{"compound": "CrP₂O₇", "space_group": "P2₁/c, No. 14", "method": "r2SCAN+U", "bulk elastic modulus [GPa]": 84}
{"compound": "silver zinc chloride (AgZnCl₃)", "space_group": "C2/c, No. 15", "method": "r2SCAN+rVV10", "bulk elastic modulus [GPa]": 33}